Simulation summary

When AgAuCl4 (C2/m) (uniaxial [001] strain of +3%) is calculated with r2SCAN+D3(BJ), the computed E_gap is 0.61 eV.

We ran HSE06 hybrid DFT on Pb2CdSn3S6 (C2/m) (uniaxial [100] strain of -2%) and found that its computed E_gap is 0.50 eV.

When L12 TiIr3 (under 4 GPa) is calculated with HISS, the computed E_gap is 0.00 eV.

When C4H8Cl2N8Zn (P2_1/c) is calculated with DD-RSH-CAM, the computed E_gap is 8.01 eV.

We ran DFT (PBEsol) on PtNiGe2 (Pm) (-2.4% equibiaxial strain in (100)) and found that its computed E_gap is 0.00 eV.

When MgCN2 (R-3m) (-1.5% biaxial strain in the (11-20) plane, other dimensions held) is calculated with M06-SX, the computed E_gap is 5.78 eV.

When Ga4GeSb2Te (Fmm2) (chemically ordered, Fmm2) is calculated with HSE06 hybrid DFT, the computed E_gap is 0.71 eV.

We ran MS-B86bl on Au2SnP2 (P-3m1) and found that its computed E_gap is 0.00 eV.

When HfTaSnS6 (Cm) (on the lattice of HfVSnS6) is calculated with DFT-LDA, the computed E_gap is 0.00 eV.

When Ag2AlGaO4 (P2/m) (at the lattice parameters of Ag2ScAlO4) is calculated with TASK, the computed E_gap is 2.00 eV.

We ran HSE06@PBE on MgZn5S3Te3 (P3m1) and found that its computed E_gap is 1.30 eV.

As measured, unstrained SnSe (orthorhombic distorted rock salt) has a band gap of 0.9 eV (300 K, indirect). When SnSe (P2_1/m) (uniaxial [100] strain of -2%) is calculated with vdW-DF-C09, the computed E_gap is 0.41 eV.